{"formula": "YAu", "sg": "P6_3/mmc", "xc": "DFT (r2SCAN)", "remark": "doubtful", "mean Fermi velocity [10⁵ m/s]": 5.544}
{"formula": "MoRu", "sg": "P21/m", "xc": "MS-PBEl", "remark": "doubtful", "mean Fermi velocity [10⁵ m/s]": 4.427}
{"formula": "Al2ScSn", "sg": "P4/mmm", "xc": "hybrid DFT (HSE06)", "remark": "doubtful", "mean Fermi velocity [10⁵ m/s]": 6.449}
{"formula": "Sc2IrSn", "sg": "P4/mmm", "xc": "DFT (PBEsol)", "remark": "doubtful", "mean Fermi velocity [10⁵ m/s]": 3.737}
{"formula": "InCu3", "sg": "P-6m2", "xc": "DFT (r2SCAN)", "mean Fermi velocity [10⁵ m/s]": 8.865, "Drude plasma energy (mean over directions) [eV]": 7.181, "Drude plasma energy (in the basal plane) [eV]": 6.715, "Drude plasma energy (along c) [eV]": 8.032, "resistivity times mean free path, ρλ (mean over directions) [10⁻¹⁶ Ω m²]": 10.31, "resistivity times mean free path, ρλ (in the basal plane) [10⁻¹⁶ Ω m²]": 11.12}
{"formula": "La2PtSe", "sg": "R-3m", "xc": "DFT (LDA)", "remark": "doubtful", "mean Fermi velocity [10⁵ m/s]": 2.929}
{"formula": "ZrZnAl2", "sg": "P4/mmm", "case": "cell parameters taken from ZrAuAl2", "xc": "DFT (r2SCAN)", "remark": "doubtful", "mean Fermi velocity [10⁵ m/s]": 8.405}
{"formula": "AuCu2Zn", "sg": "Pmmm", "xc": "DFT (LDA)", "mean Fermi velocity [10⁵ m/s]": 9.849}